| crystal | space group | system | functional | magnetic moment [μB per atom] |
|---|---|---|---|---|
| L12 Fe3Ga | Pm-3m | +4.5% shear strain between [001] and [110] | DFT (r2SCAN) | 1.8 |